First-principles data

We ran DFT-PBEsol on Ca₃Al₂Ge₃O₁₂ garnet and found that its formation energy is -2.62 eV per atom.
We ran DFT-r2SCAN on ScTiN2 (P4/nmm) and found that its modulus of rigidity (G) is 188 GPa and its Young's modulus of elasticity is 450 GPa.
We ran DFT-r2SCAN on monoclinic LiCa₃GdPd₁₁O₁₆ (Cm, #8) and found that its crystal density is 7.45 g/cm3, its energy relative to the most stable decomposition products is 9 meV atom⁻¹ and its atomisation energy per atom is 4.66 eV per atom.
When the (100) surface of HoNiGe3 (Cmmm) (no spin) is calculated with DFT-r2SCAN, the γ_surf is 1.19 J/m2.